With r2SCAN, we obtain for alpha-Ga₄GeO₈ a K0 of 176 GPa.

With r2SCAN, we obtain for the (111) surface plane of Mg₄Pt₇Ga₆ in Im3̄m a surface energy γ of 1.3 J/m².

Calculations on Y₄NiN₃ in Cmcm (spin-orbit: if heavy) with phonons alone in r2SCAN, at 300 K yield an intrinsic (phonon-limited) resistivity ρe-ph at T = 300 K (r²SCAN plus SOC correction, if any) of 30.12 micro-ohm cm and an electronic mean free path ℓ at T = 300 K from r²SCAN, with any spin–orbit coupling correction included of 11.3 nm.

With r2SCAN's bands fitted to HSE06's (with spin-orbit coupling), we obtain for hexagonal GaP (temperature: 900, bands: hse06, carriers: electrons, doping: 19) a HSE06+SOC band gap of the bands used of 2.14 eV.